DFT results

At the rev-vdW-DF2 level, the reaction Al(CH3CH(CH2)CH3)(Cp)* → Al(Cp)* + CH3CH(CH2)CH3* on Al-terminated θ-CuAl2(001) (remark: the path may not begin at the reactant's pose) shows a Al-C distance in the transition state (breaking bond) of 2.52 Å, a magnitude of the transition state's imaginary frequency (rigid slab) of 51 cm-1 and a zero-point correction to the forward barrier of 0.02 eV. At the rev-vdW-DF2 level, the reaction Al(CH2CHCH2)(C2H5)2* → Al(C2H5)2* + CH2CHCH2* on Al/Co-terminated CoAl(110) (remark: the saddle has no imaginary mode on a rigid slab) shows a Al-C distance in the transition state (breaking bond) of 3.82 Å, a net Bader charge on the adsorbate in the transition state of -0.27 e and a zero-point correction to the forward barrier of -0.04 eV. According to rev-vdW-DF2, the surface reaction Al(CH3)ClF_ads → AlClF_ads + CH3_ads at the Al/Rh-terminated (110) surface of RhAl has a Al-C distance in the transition state (breaking bond) of 2.61 Å, a magnitude of the transition state's imaginary frequency (rigid slab) of 59 cm-1, a net Bader charge on the adsorbate in the transition state of 0.08 e and a zero-point correction to the forward barrier of -0.01 eV. At the rev-vdW-DF2 level, the elementary step AlH(CH3)F* + * → AlHF* + CH3* on Al-terminated RuAl(100) shows a Al-C distance in the transition state (breaking bond) of 3.67 Å, a magnitude of the transition state's imaginary frequency (rigid slab) of 212 cm-1, a net Bader charge on the adsorbate in the transition state of -1.66 e and a zero-point correction to the forward barrier of -0.07 eV. At the rev-vdW-DF2 level, the reaction Al(CH3)* → Al* + CH3* on Al/Ni-terminated NiAl(110) precovered with 12.8 Al per nm² (A = 0.94 nm²) shows a Al-C distance in the transition state (breaking bond) of 2.23 Å, a magnitude of the transition state's imaginary frequency (rigid slab) of 170 cm-1, a net Bader charge on the adsorbate in the transition state of -0.33 e and a zero-point correction to the forward barrier of -0.03 eV. According to rev-vdW-DF2, the reaction Al(N(CH3)2)(Cp)* → Al(N(CH3)2)* + (Cp)* on Al-terminated Al3Ta(110) has a Al-C distance in the transition state (breaking bond) of 2.92 Å, a magnitude of the transition state's imaginary frequency (rigid slab) of 74 cm-1 and a zero-point correction to the forward barrier of -0.04 eV. At the rev-vdW-DF2 level, the reaction AlH(CH3)2F* → AlH(CH3)F* + CH3* on Al/Ir-terminated IrAl(110) shows a Al-C distance in the transition state (breaking bond) of 3.39 Å, a magnitude of the transition state's imaginary frequency (rigid slab) of 197 cm-1, a net Bader charge on the adsorbate in the transition state of -0.06 e and a zero-point correction to the forward barrier of -0.08 eV. According to rev-vdW-DF2, the surface reaction Al(CH3)BrCl_ads → AlBrCl_ads + CH3_ads at the Al/Sc-terminated (111) surface of Al3Sc has a Al-C distance in the transition state (breaking bond) of 2.40 Å, a magnitude of the transition state's imaginary frequency (rigid slab) of 156 cm-1, a net Bader charge on the adsorbate in the transition state of -1.21 e and a zero-point correction to the forward barrier of -0.03 eV. At the rev-vdW-DF2 level, the reaction Al(CH3CH(CH2)CH3)2(CH3)* → Al(CH3CH(CH2)CH3)(CH3)* + CH3CH(CH2)CH3* on Al-terminated γ-TiAl(110) shows a Al-C distance in the transition state (breaking bond) of 2.63 Å, a magnitude of the transition state's imaginary frequency (rigid slab) of 75 cm-1, a net Bader charge on the adsorbate in the transition state of -1.24 e and a zero-point correction to the forward barrier of -0.02 eV. At the rev-vdW-DF2 level, the surface reaction Al(CH3CH(CH2)CH3)Br(ads) → AlBr(ads) + CH3CH(CH2)CH3(ads) on aluminum-terminated Al3Ti(110) shows a Al-C distance in the transition state (breaking bond) of 2.61 Å, a magnitude of the transition state's imaginary frequency (rigid slab) of 48 cm-1, a net Bader charge on the adsorbate in the transition state of -0.89 e and a zero-point correction to the forward barrier of -0.02 eV. According to rev-vdW-DF2, the surface reaction Al(CH3)2Br_ads → Al(CH3)Br_ads + CH3_ads over Mo(111) has a Al-C distance in the transition state (breaking bond) of 2.70 Å, a magnitude of the transition state's imaginary frequency (rigid slab) of 28 cm-1, a net Bader charge on the adsorbate in the transition state of -0.49 e and a zero-point correction to the forward barrier of -0.03 eV. According to rev-vdW-DF2, the reaction Al(Me-amd)(CH3)2* → Al(Me-amd)(CH3)* + CH3* on Ru(10-11) (Me-amd: N,N'-dimethylacetamidinate) (remark: the saddle is mainly another motion than the bond's breaking) has a Al-C distance in the transition state (breaking bond) of 2.33 Å, a magnitude of the transition state's imaginary frequency (rigid slab) of 99 cm-1, a net Bader charge on the adsorbate in the transition state of -0.02 e and a zero-point correction to the forward barrier of 0.00 eV.